* Ba₁₃Hg₂Te₁₃ (space group I4/mmm): r²SCAN density ρ 5.33 g/cc, energy relative to the most stable decomposition products 24 meV atom⁻¹, E_coh 3.97 eV atom⁻¹
* CrO₂ (space group Pbca): r²SCAN ΔEf -2.12 eV atom⁻¹; vs observed: CrO2 (P42/mnm): formation enthalpy = -582 kJ/mol (298 K)